Compound; Case; Functional; Remark; Result
H loss from adsorbed H2O2 to give OOH* and H* on Ir(111) after preadsorption of 1.9 C5H5 per nm²; 1.61 nm² of surface per periodic cell; rev-vdW-DF2; "this method missed its lab check on clean surfaces' barriers; the layer has a lower arrangement that the search missed"; reaction barrier measured from the adsorbed reactant 0.39 eV
CHCCHCO* fragmentation step giving CHCCH* + CO* on an Rh(100) slab; -; RPBE//rev-vdW-DF2; -; "reaction barrier measured from the adsorbed reactant 0.65 eV; energy of the activated complex relative to the reactant in the gas phase -2.46 eV"
step Mo((CH3)3CN)2(N(CH3)2)2* ⟶ Mo((CH3)3CN)(N(CH3)2)2* + (CH3)3CN* over Mo(110) bearing 5.7 × 10¹⁴ CH3 cm⁻²; 1.75 nm² of surface per periodic cell; RPBE//rev-vdW-DF2; "getting through the layer probably has a higher barrier; the reactant is unbound in this method, so this means little"; reaction barrier measured from the adsorbed reactant 4.44 eV
the reaction SiH3CH3* → SiH2CH3* + H* on Si-terminated CoSi2(111) precovered with 0.7 iPr-dad per nm²; 1.49 nm² cell, iPr-dad: 1,4-diisopropyl-1,4-diazabutadiene; RPBE//rev-vdW-DF2; "DFT didn't follow the whole path; an earlier saddle may be higher; the reactant is unbound in this method, so this means little"; reaction barrier measured from the adsorbed reactant 0.30 eV
N2H4* → NH2NH* + H* on Ru(0001) precovered with 1.3 cod nm⁻²; 1.59 nm² cell, cod: 1,5-cyclooctadiene; rev-vdW-DF2; this method missed its lab check on clean surfaces' barriers; "reaction barrier measured from the adsorbed reactant 0.80 eV; reverse activation barrier from the separately adsorbed products 1.60 eV"
reaction Al(CH3CH(CH2)CH3)3Cl* → Al(CH3CH(CH2)CH3)3* + Cl* on Al/Cu-terminated θ-CuAl2(101); -; RPBE//rev-vdW-DF2; -; reaction barrier measured from the adsorbed reactant 0.53 eV